Simulation summary

According to HSE06 on r2SCAN geometries, a Zn atom (bonded to 5 O; to 4 O without the defect; 3.07 Å from the defect) at an O vacancy with one H 4.1 Å away (charge -1; as H on metal; the missing O was bonded to 3 In and 1 Ga; the metals nearest to the vacant site are In at 1.6 Å, In at 1.7 Å, In at 2.5 Å, In at 3.3 Å and In at 3.4 Å) in amorphous In-Ga-Zn-O (In:Ga:Zn = 4:1:1) (remark: such values missed their lab check; a learned potential made the glass; it may ionize in a larger cell; metals trap two of the electrons, and in HSE06 such forms are almost never as stable as charge +1) has a quadrupole coupling C_Q of ⁶⁷Zn of -27.7 MHz.

At the PBEsol ΔSCF on HSE06+D3(BJ) geometries level, an O atom (bonded to 3 Hf at 1.97 to 2.20 Å; 2.1 Å from the defect's centre; 3.3 Å into the amorphous HfO2 from the interface) at an O vacancy (charge 0; 4.2 Å into the amorphous HfO2 from the interface) in a stack of amorphous HfO2 on single-layer WS2 (remark: atoms' shifts narrowly missed their lab check; one small model of the interface) shows a core-level O 1s binding-energy shift (relative to the mean line inside the amorphous HfO2 without the defect) of 0.17 eV, an initial-state part of the O 1s shift (relative to the mean line inside the amorphous HfO2 without the defect) of 0.24 eV and a final-state (screening) part of the O 1s shift (relative to the mean line inside the amorphous HfO2 without the defect) of -0.07 eV.